Q: What does r2SCAN on r2SCAN+rVV10 geometries give for a C atom (bonded to 3 H and Al; one of 3 alike) of intact adsorbed AlMe3 on 4H-SiC(0001) with a monolayer of OH (one on each top Si site) (surface concentration Γ = 1.02 nm⁻²) (remark: an idealized termination)?
A: The Bader charge on C in the ground state is -0.67 e, the final-state Bader charge of C, including the core-hole charge is -1.34 e, the gain in QTAIM electron population of the adsorbate due to the core hole (exaggerates the charge transfer) is 0.07 and the initial-state C 1s CLS range over like atoms (max − min) is 0.35 eV.

Q: What does r2SCAN on r2SCAN+rVV10 geometries give for a C atom (bonded to 2 H, C and Al) of intact adsorbed AlEt3 on bare cubic TaN(100), distorted (coverage 0.65 per nm²) (remark: the thin slab distorts; the surface is metastable, as it has a lower form)?
A: The Bader charge on C in the ground state is -0.61 e.